Computed values

## dimerized Si(100) (2×1) fully covered by OH/H pairs, one per dimer, with the OH groups in line along one side of the row, surface Si atom (bonded to O and 2 Si, and to O of the adsorbate; 1.5 Å below the adsorbate-free surface's top heavy atom) beside reacted CO2 (inserted into a surface Si-Si bond), 0.85 nm⁻² coverage
r2SCAN on r2SCAN+rVV10 geometries results
remark: other products may be lower
ground-state q_Bader(Si): 1.54 e
atoms-in-molecules (AIM) charge on Si with the core vacancy present and its charge counted: 0.83 e

## beta-silicon nitride, nitrogen-site vacancy next to titanium on the silicon site, charge +1, on the N site with 3 Si at 1.73 Å, atom: Si with 3 N at 1.72 to 1.76 Å, 1.7 Å from the defect
DFT (r2SCAN) results
remark: the vacancy's electrons may be shared out unevenly
Si Bader charge q (ground state): 2.30 e
Δq_Bader(Si) relative to the pristine bulk: -0.78 e

## α-quartz silica (space group No. 154), oxygen-site vacancy next to arsenic on the silicon site, charge -1, atom: Si with 3 O at 1.65 to 1.68 Å and 1 As at 2.60 Å, 1.6 Å from the defect
DFT (r2SCAN) results
Si Bader charge q (ground state): 2.18 e
Δq_Bader(Si) relative to the pristine bulk: -1.05 e

## bare NiSi(010), in the setting Pnma, whose b is the shortest axis, surface Si atom (bonded to 4 Ni, and to C of the adsorbate; level with the adsorbate-free surface's top heavy atom) beside reacted CF3 (split into CF2 (on Si) and F (on Si)), coverage 0.89 per nm²
r2SCAN on r2SCAN+rVV10 geometries results
remark: the thin slab distorts; the surface is metastable, as it has a lower form; other products may be lower
ground-state q_Bader(Si): 0.91 e
atoms-in-molecules (AIM) charge on Si with the core vacancy present and its charge counted: 0.01 e

## 4H-silicon carbide, hydrogen interstitial next to chlorine on the carbon site, 4H structure, charge state +2, at the carbon site coordinated by 4 silicon atoms at 1.89 Å
DFT (r2SCAN) results
Q_Si (Bader, single atom at r = 0.5 Å from the defect centre): 2.71 e
q_Bader(C) averaged over 3 atoms 1.9 Å from the defect center: -2.71 e
q_Bader(Si) averaged over 2 atoms 3.0 Å from the defect center: 2.73 e
Q_Si (Bader, single atom at r = 3.1 Å from the defect centre): 2.73 e
q_Bader(Si) averaged over 2 atoms 3.4 Å from the defect center: 2.71 e
Q_Si (Bader, single atom at r = 3.5 Å from the defect centre): 2.72 e

## clean Ru(0001), Si atom (in Cl2Si; bonded to 2 Cl, and to 3 Ru of the surface) of reacted SiH2Cl2 (split into Cl2Si (on Ru) and 2 × H (on Ru)), 0.99 nm⁻² coverage
r2SCAN on r2SCAN+rVV10 geometries results
remark: other products may be lower
ground-state q_Bader(Si): 1.67 e
atoms-in-molecules (AIM) charge on Si with the core vacancy present and its charge counted: 0.76 e
Bader electrons gained by the adsorbate upon core-hole creation (overestimates the charge transfer): 1.48

## Si-terminated bare CoSi2(111) surface (outermost trilayer Si-Co-Si), surface Si atom (bonded to 3 Co and 2 Si, and to Cl and Ti of the adsorbate; 0.1 Å below the adsorbate-free surface's top heavy atom) beside reacted TiCl4 (split into Cl3Ti (on Co and Si) and Cl (on Co and Si)), 0.91 nm⁻² coverage
r2SCAN on r2SCAN+rVV10 geometries results
remark: other products may be lower
ground-state q_Bader(Si): 0.77 e
atoms-in-molecules (AIM) charge on Si with the core vacancy present and its charge counted: -0.16 e